GaCr₂VN₂ (Cmcm) was studied in r²SCAN, where its formation energy equals -0.7 eV per atom.